LiTaOsGe (lithium tantalum osmium germanide) in F-43m / PBEsol on HSE06 bands + spin-orbit coupling / electron mobility averaged over all directions at 300 K 315.1 cm²/(V s) / hole mobility at 300 K averaged over x, y and z 165.1 cm²/(V s)
ordered Mg0.5Zn0.5O in P-6m2, at 4 GPa / PBEsol on HSE06 bands + spin-orbit coupling / electron mobility averaged over all directions at 300 K 247.3 cm²/(V s) / μ_e in the basal plane at 300 K 260.9 cm²/(V s) / c-axis component of the electron mobility tensor at 300 K 220.1 cm²/(V s)
Hf2N2S in P-3m1, at 6 GPa / PBEsol on HSE06 bands + spin-orbit coupling / electron mobility averaged over all directions at 300 K 177.1 cm²/(V s) / μ_e in the basal plane at 300 K 207.8 cm²/(V s) / c-axis component of the electron mobility tensor at 300 K 115.9 cm²/(V s) / hole mobility at 300 K averaged over x, y and z 198.3 cm²/(V s) / in-plane (ab) hole mobility at 300 K 175.3 cm²/(V s) / hole mobility parallel to c at T = 300 K 244.3 cm²/(V s)
Mg2OS in Pmmn, biaxially strained by -0.8% in the (001) plane / PBEsol on HSE06 bands + spin-orbit coupling / electron mobility averaged over all directions at 300 K 69.45 cm²/(V s) / directionally averaged electron mobility in the plane of the applied strain at T = 300 K 80.25 cm²/(V s) / out-of-plane electron mobility at 300 K under in-plane strain 47.86 cm²/(V s)
TiSiC2 in P-4m2 / PBEsol on HSE06 bands + spin-orbit coupling (remark: doubtful: the differences between the cells may be largely numerical noise or rounding) / electron mobility averaged over all directions at 300 K 962.1 cm²/(V s) / μ_e in the basal plane at 300 K 617.5 cm²/(V s) / c-axis component of the electron mobility tensor at 300 K 1651 cm²/(V s)
zinc-blende BeS, biaxially strained by -0.75% in the (110) plane / PBEsol on HSE06 bands + spin-orbit coupling / electron mobility averaged over all directions at 300 K 541.6 cm²/(V s) / directionally averaged electron mobility in the plane of the applied strain at T = 300 K 484.3 cm²/(V s) / out-of-plane electron mobility at 300 K under in-plane strain 656.4 cm²/(V s) / hole mobility at 300 K averaged over x, y and z 165.6 cm²/(V s) / average hole drift mobility in the plane of strain at 300 K 204.7 cm²/(V s) / 300 K hole mobility in the direction normal to the strained plane 87.39 cm²/(V s)
ordered In0.5Al0.5P0.5As0.5 in R3m, at 2 GPa / PBEsol on HSE06 bands + spin-orbit coupling / electron mobility averaged over all directions at 300 K 400.8 cm²/(V s) / μ_e in the basal plane at 300 K 352.1 cm²/(V s) / c-axis component of the electron mobility tensor at 300 K 498.3 cm²/(V s) / hole mobility at 300 K averaged over x, y and z 203.9 cm²/(V s) / in-plane (ab) hole mobility at 300 K 255.1 cm²/(V s) / hole mobility parallel to c at T = 300 K 101.6 cm²/(V s)
Ga3NP2 in I-4m2 / PBEsol on HSE06 bands + spin-orbit coupling / electron mobility averaged over all directions at 300 K 1817 cm²/(V s) / μ_e in the basal plane at 300 K 1658 cm²/(V s) / c-axis component of the electron mobility tensor at 300 K 2136 cm²/(V s) / μ_e along the stress axis at 300 K 2136 cm²/(V s) / μ_n (⊥ stress, avg., 300 K) 1658 cm²/(V s) / hole mobility at 300 K averaged over x, y and z 200.3 cm²/(V s)
3R-MoSSe in R3m, at 6 GPa / PBEsol on HSE06 bands + spin-orbit coupling / electron mobility averaged over all directions at 300 K 263.9 cm²/(V s) / μ_e in the basal plane at 300 K 239.7 cm²/(V s) / c-axis component of the electron mobility tensor at 300 K 312.3 cm²/(V s) / hole mobility at 300 K averaged over x, y and z 371.3 cm²/(V s) / in-plane (ab) hole mobility at 300 K 478.7 cm²/(V s) / hole mobility parallel to c at T = 300 K 156.4 cm²/(V s)
ordered In0.5Ga0.5N in P-4m2 / PBEsol on HSE06 bands + spin-orbit coupling / electron mobility averaged over all directions at 300 K 3213 cm²/(V s) / μ_e in the basal plane at 300 K 3330 cm²/(V s) / c-axis component of the electron mobility tensor at 300 K 2979 cm²/(V s) / hole mobility at 300 K averaged over x, y and z 126.1 cm²/(V s) / in-plane (ab) hole mobility at 300 K 133.9 cm²/(V s) / hole mobility parallel to c at T = 300 K 110.4 cm²/(V s)
wurtzite AlP / PBEsol on HSE06 bands + spin-orbit coupling / electron mobility averaged over all directions at 300 K 323.9 cm²/(V s) / μ_e in the basal plane at 300 K 420.7 cm²/(V s) / c-axis component of the electron mobility tensor at 300 K 130.5 cm²/(V s) / directionally averaged electron mobility in the plane of the applied strain at T = 300 K 420.7 cm²/(V s) / out-of-plane electron mobility at 300 K under in-plane strain 130.5 cm²/(V s) / hole mobility at 300 K averaged over x, y and z 105.9 cm²/(V s) [experiment: AlP (phase not stated): electron mobility 80 cm²/(V s) (300 K, Hall mobility, relatively pure samples); AlP (sphalerite): electron mobility 80 cm²/(V s) (298 K); AlP (zincblende, F-43m): electron mobility 80 cm²/(V s) (300 K, high-purity)]
AlN in P42/mnm, -3% uniaxial strain along [110] / PBEsol on HSE06 bands + spin-orbit coupling / electron mobility averaged over all directions at 300 K 1065 cm²/(V s) / μ_e along the stress axis at 300 K 1027 cm²/(V s) / μ_n (⊥ stress, avg., 300 K) 1084 cm²/(V s) / hole mobility at 300 K averaged over x, y and z 120.6 cm²/(V s) / hole mobility parallel to the applied stress at 300 K 231.4 cm²/(V s) / 300 K mobility of holes averaged over directions perpendicular to the stress 65.16 cm²/(V s) [experiment: unstrained AlN (P63mc): electron mobility 426 cm²/(V s), hole mobility 14 cm²/(V s) (298 K)]
ordered CdS0.5Te0.5 in P-4m2 / PBEsol on HSE06 bands + spin-orbit coupling (remark: doubtful) / electron mobility averaged over all directions at 300 K 654.7 cm²/(V s) / μ_e in the basal plane at 300 K 649.6 cm²/(V s) / c-axis component of the electron mobility tensor at 300 K 664.9 cm²/(V s) / μ_e along the stress axis at 300 K 649.6 cm²/(V s) / μ_n (⊥ stress, avg., 300 K) 657.3 cm²/(V s) / hole mobility at 300 K averaged over x, y and z 101.7 cm²/(V s)
SrMg2N2 (strontium magnesium nitride) in P-3m1 / PBEsol on HSE06 bands + spin-orbit coupling / electron mobility averaged over all directions at 300 K 291.1 cm²/(V s) / μ_e in the basal plane at 300 K 265.6 cm²/(V s) / c-axis component of the electron mobility tensor at 300 K 342.1 cm²/(V s) / μ_e along the stress axis at 300 K 265.6 cm²/(V s) / μ_n (⊥ stress, avg., 300 K) 303.8 cm²/(V s)
ZnSiN2 in I-42d / PBEsol on HSE06 bands + spin-orbit coupling / electron mobility averaged over all directions at 300 K 393.2 cm²/(V s) / μ_e in the basal plane at 300 K 441.6 cm²/(V s) / c-axis component of the electron mobility tensor at 300 K 296.6 cm²/(V s) / hole mobility at 300 K averaged over x, y and z 44.86 cm²/(V s) / in-plane (ab) hole mobility at 300 K 46.01 cm²/(V s) / hole mobility parallel to c at T = 300 K 42.56 cm²/(V s)
Zn3SSe2 in I-4m2 / PBEsol on HSE06 bands + spin-orbit coupling / electron mobility averaged over all directions at 300 K 598.4 cm²/(V s) / μ_e in the basal plane at 300 K 599.7 cm²/(V s) / c-axis component of the electron mobility tensor at 300 K 595.8 cm²/(V s) / directionally averaged electron mobility in the plane of the applied strain at T = 300 K 599.7 cm²/(V s) / out-of-plane electron mobility at 300 K under in-plane strain 595.8 cm²/(V s) / hole mobility at 300 K averaged over x, y and z 65.66 cm²/(V s)